DFT results

According to r2SCAN, Ga₂Al₃N₄P (space group No. 119) has a lattice parameter a of 3.293 Å, a lattice parameter c of 22.52 Å, a density ρ of 4.180 g/cc and an average nearest-neighbor distance ⟨dNN⟩ of 1.968 Å.
According to r2SCAN, NiAgCu₆ (space group No. 25) (+2% equibiaxial strain in (010)) has a lattice parameter a of 2.666 Å, a unit cell dimension b of 8.283 Å, a lattice parameter c of 4.492 Å, a density ρ of 9.173 g/cc, an average nearest-neighbor distance ⟨dNN⟩ of 2.512 Å and a smallest first-neighbour distance of nickel of 2.467 Å.
At the HSE06 level, 4H-SiC (space group No. 186) shows a lattice parameter a of 3.071 Å, a lattice parameter c of 10.05 Å, a density ρ of 3.244 g/cc, an average nearest-neighbor distance ⟨dNN⟩ of 1.880 Å, a smallest first-neighbour distance of carbon of 1.879 Å and a largest C–ligand distance in the first coordination shell of 1.890 Å. Experimentally, SiC (P63mc) has a = 3.08 Å (4H, may contain about 1 at% Al, X-ray diffraction) and a density of 3.2 g/cm³ (4H).
According to PBEsol, MnGaAl₃ (space group No. 74) (+1.5% equibiaxial strain in (001)) has a lattice parameter a of 4.958 Å, a unit cell dimension b of 9.784 Å, a lattice parameter c of 6.405 Å, a density ρ of 4.396 g/cc, an average nearest-neighbor distance ⟨dNN⟩ of 2.450 Å and a smallest first-neighbour distance of aluminum of 2.438 Å.
At the HSE06 level, SnCl2F (space group I4/mmm) shows a lattice parameter a of 7.438 Å, a lattice parameter c of 8.661 Å, a density ρ of 2.892 g/cc, an average nearest-neighbor distance ⟨dNN⟩ of 2.258 Å, a smallest first-neighbour distance of chlorine of 2.421 Å and a largest Cl–ligand distance in the first coordination shell of 2.421 Å.
According to r2SCAN, Pb₆CdTe₇ (space group No. 139) has a lattice parameter a of 4.595 Å, a lattice parameter c of 45.11 Å, a density ρ of 7.842 g/cc and an average nearest-neighbor distance ⟨dNN⟩ of 3.161 Å.
According to r2SCAN, Y₄SeTe₅ (space group No. 12) (-1.2% equibiaxial strain in (010)) has a lattice parameter a of 18.60 Å, a unit cell dimension b of 4.333 Å, a lattice parameter c of 8.576 Å, a density ρ of 5.312 g/cc, an average nearest-neighbor distance ⟨dNN⟩ of 2.987 Å and a smallest first-neighbour distance of selenium of 3.052 Å.
At the r2SCAN level, LaSn₂TaO₆ (space group No. 148) shows a lattice parameter a of 6.322 Å, a lattice parameter c of 13.32 Å, a density ρ of 7.060 g/cc and an average nearest-neighbor distance ⟨dNN⟩ of 2.102 Å.
According to r2SCAN, NbMoAuAl₅ (space group No. 25) has a lattice parameter a of 3.719 Å, a unit cell dimension b of 3.812 Å, a lattice parameter c of 8.792 Å, a density ρ of 6.937 g/cc and an average nearest-neighbor distance ⟨dNN⟩ of 2.668 Å.
At the r2SCAN level, Pb₅Sn₂Se₇ (space group No. 71) (ordered Immm structure with 43% unlike-atom pairs) shows a lattice parameter a of 4.337 Å, a unit cell dimension b of 6.138 Å, a lattice parameter c of 30.39 Å, a density ρ of 7.499 g/cc and an average nearest-neighbor distance ⟨dNN⟩ of 3.051 Å.
At the HSE06 level, Cs₂RbTl₃I₆ (space group No. 12) shows a lattice parameter a of 9.069 Å, a unit cell dimension b of 15.70 Å, a lattice parameter c of 9.069 Å, a density ρ of 4.709 g/cc, an average nearest-neighbor distance ⟨dNN⟩ of 3.627 Å and an interaxial angle β in the conventional cell of 109.5 degrees.
At the HSE06 level, SiGeC₂ (space group No. 156) shows a lattice parameter a of 3.146 Å, a lattice parameter c of 20.62 Å, a density ρ of 4.690 g/cc, an average nearest-neighbor distance ⟨dNN⟩ of 1.912 Å, a smallest first-neighbour distance of silicon of 1.883 Å and a largest Si–ligand distance in the first coordination shell of 1.918 Å.
According to r2SCAN, HgInGa4Se8 (space group P-42m) (+1% biaxial strain in the (001) plane) has a lattice parameter a of 5.684 Å, a lattice parameter c of 11.65 Å, a density ρ of 5.410 g/cc, an average nearest-neighbor distance ⟨dNN⟩ of 2.494 Å, a smallest first-neighbour distance of selenium of 2.452 Å and a largest Se–ligand distance in the first coordination shell of 2.679 Å.
At the r²SCAN+rVV10 level, HfNbS₄ (space group No. 164) (under uniaxial strain of +1.6% in the [11̄00] direction) shows a lattice parameter a of 3.549 Å, a lattice parameter c of 23.46 Å, a density ρ of 5.235 g/cc, an average nearest-neighbor distance ⟨dNN⟩ of 2.510 Å, a smallest first-neighbour distance of hafnium of 2.516 Å and a largest Hf–ligand distance in the first coordination shell of 2.529 Å.
According to r2SCAN, ScCu₄Sn (space group No. 216) has a lattice parameter a of 7.051 Å, a density ρ of 7.916 g/cc and an average nearest-neighbor distance ⟨dNN⟩ of 2.630 Å.
According to r2SCAN, alpha-NiS (-2.25% equibiaxial strain in (0001)) has a lattice parameter a of 3.336 Å, a lattice parameter c of 5.334 Å, a density ρ of 5.862 g/cc, an average nearest-neighbor distance ⟨dNN⟩ of 2.343 Å, a smallest first-neighbour distance of nickel of 2.343 Å and a largest Ni–ligand distance in the first coordination shell of 2.667 Å. Experimentally, unstrained NiS (NiAs type, P63/mmc) has a = 3.44, c = 5.34 Å (composition may deviate from nominal) and a density of 5.5 g/cm³.